Calculated properties

Formula, Symmetry, Functional, Remark, Heat of formation [eV/atom]
Ta3TiW4, P4/mmm, optB88-vdW, doubtful: it includes the strain energy of another functional's geometry, -0.05
SbCrF6, "R-3, no. 148", PBEsol, -, -2.42